Computed values

crystal & system & functional & remark & vertical transition energy for radiative electron capture, initial charge state 0 [eV] & vertical photoionization energy for electron emission from charge state -1 [eV] & vertical emission energy for radiative capture of a hole by the defect in charge state -1 [eV] & vertical optical transition energy for hole ionization at q = 0 [eV] \\
\hline
Ge & vacancy, net spin 0 μB at charge 0 and 1 μB at charge -1 & DFT-HSE06 & the spin is unsure; such energies were too low in their lab check & 0.54 & 0.61 & 0.18 & 0.25 \\